RPBE//rev-vdW-DF2 predicts that CH2CHC on the Ru/Si-terminated CsCl-type RuSi(110) surface (remark: the same calculation in rev-vdW-DF2 missed its lab check) has a formation energy referenced to gas-phase CH4 and H2 of 4.44 eV.